Computed values

| compound | space group | case | theory | remark | result |
|---|---|---|---|---|---|
| La4Sc | R-3m | at 2 GPa | r2SCAN | - | average DOS within approximately ±0.2 eV of the Fermi level 1.461 states/eV per atom |
| CaCuAl4Ge2 | R-3m | - | PBEsol | - | average DOS within approximately ±0.2 eV of the Fermi level 0.207 states/eV per atom; Hill-averaged shear modulus GH 47.34 GPa; E_Hill 116.6 GPa; stiffness matrix element C11 151.1 GPa; stiffness matrix element C12 45.55 GPa; stiffness matrix element C13 36.19 GPa |
| dhcp Pd | P63/mmc | -1.6% uniaxial strain along [11-20] | vdW-DF-cx | - | average DOS within approximately ±0.2 eV of the Fermi level 2.112 states/eV per atom; average Fermi velocity 2.438 10⁵ m/s; energy difference ΔE with respect to the unstrained lattice 1.865 meV/atom; σ_uniaxial (tensile > 0) -2.823 GPa |
| trigonal MoTaSe2Te2 | P3m1 | -0.8% biaxial strain in the (0001) plane | LDA | - | average DOS within approximately ±0.2 eV of the Fermi level 0.509 states/eV per atom |
| hexagonal Sc3N | P6_3/mcm | - | r2SCAN | - | average DOS within approximately ±0.2 eV of the Fermi level 1.217 states/eV per atom |
| tetragonal RhLaP | I4_1md | - | MN12-L | - | average DOS within approximately ±0.2 eV of the Fermi level 0.505 states/eV per atom |
| Sc4AgAl3 | I4/mmm | - | LDA | - | average DOS within approximately ±0.2 eV of the Fermi level 0.692 states/eV per atom |
| tetragonal Ir3Nb2Mg | P4/mmm | - | AM05 | - | average DOS within approximately ±0.2 eV of the Fermi level 0.788 states/eV per atom |
| trigonal Nb2VZrN4 | P3m1 | on the lattice of ZrTaNb2N4 | TPSS | - | average DOS within approximately ±0.2 eV of the Fermi level 0.285 states/eV per atom |
| Au3Ga2B | Pmm2 | on the lattice of Ir3Ga2B | HSE06 | - | average DOS within approximately ±0.2 eV of the Fermi level 0.187 states/eV per atom |
| cubic Ag7Si | Fm-3m | - | r2SCAN | - | average DOS within approximately ±0.2 eV of the Fermi level 0.236 states/eV per atom |
| W3TiCN3 | P4mm | on the lattice of Hf3TiCN3 | PBEsol | - | average DOS within approximately ±0.2 eV of the Fermi level 0.523 states/eV per atom |
| orthorhombic Mo3TaTi2 | Cmmm | +1% uniaxial strain along [100] | PBEsol | - | average DOS within approximately ±0.2 eV of the Fermi level 1.440 states/eV per atom; energy difference ΔE with respect to the unstrained lattice 0.414 meV/atom; σ_uniaxial (tensile > 0) 0.850 GPa |
| tetragonal AuIr2Y3 | P4/mmm | - | BLYP | - | average DOS within approximately ±0.2 eV of the Fermi level 0.658 states/eV per atom |
| black P | Cmce | +1.5% shear strain between [100] and [001] | LDA (VWN) | - | average DOS within approximately ±0.2 eV of the Fermi level 0.040 states/eV per atom |
| orthorhombic InAu4Sc | Cmmm | on the lattice of YAu4In | HSE03 | - | average DOS within approximately ±0.2 eV of the Fermi level 0.297 states/eV per atom |
| FeAu5 | Cmmm | - | PBEsol | - | average DOS within approximately ±0.2 eV of the Fermi level 0.856 states/eV per atom; spin polarization ratio near the Fermi energy -66.84 %; largest local magnetic moment (spin contribution) 3.153 Bohr magnetons |
| monoclinic ordered BaRhSi1.5Ge1.5 | C2 | -0.75% uniaxial strain along [001] | rSCAN | - | average DOS within approximately ±0.2 eV of the Fermi level 0.400 states/eV per atom |
| tetragonal Mn3Ba2As2O2 | I-4m2 | - | vdW-DF | - | average DOS within approximately ±0.2 eV of the Fermi level 0.373 states/eV per atom; spin polarization ratio near the Fermi energy -51.32 %; largest local magnetic moment (spin contribution) 4.085 Bohr magnetons |
| tetragonal Ir2LaBaGe2 | P4mm | - | HSE06 | doubtful: it relaxed to a cell whose proportions differ from the given one's by over 8% | average DOS within approximately ±0.2 eV of the Fermi level 0.459 states/eV per atom; Hill-averaged shear modulus GH 29.35 GPa; E_Hill 67.55 GPa; stiffness matrix element C11 141.8 GPa; stiffness matrix element C12 46.69 GPa; stiffness matrix element C13 13.66 GPa |
| Zr4PdAu | P4/mmm | - | PBEsol | - | average DOS within approximately ±0.2 eV of the Fermi level 0.535 states/eV per atom; Hill-averaged shear modulus GH 49.19 GPa; E_Hill 131.4 GPa; stiffness matrix element C11 205.1 GPa; stiffness matrix element C12 85.77 GPa; stiffness matrix element C13 117.7 GPa |
| cubic AlCu2Ti | F-43m | - | r2SCAN | - | average DOS within approximately ±0.2 eV of the Fermi level 0.545 states/eV per atom; average Fermi velocity 3.545 10⁵ m/s; isotropically averaged Drude plasma energy 4.128 eV; orientationally averaged ρλ figure of merit 11.55 10⁻¹⁶ Ω m² |
| trigonal Al2B | P-3m1 | - | r2SCAN+SOC | - | average DOS within approximately ±0.2 eV of the Fermi level 0.242 states/eV per atom |
| tetragonal W5AlTa4 | P4/mmm | +1% biaxial strain in the (001) plane | r2SCAN | - | average DOS within approximately ±0.2 eV of the Fermi level 0.661 states/eV per atom; energy difference ΔE with respect to the unstrained lattice 3.753 meV/atom; half-trace of the in-plane stress tensor (compression negative) 3.996 GPa |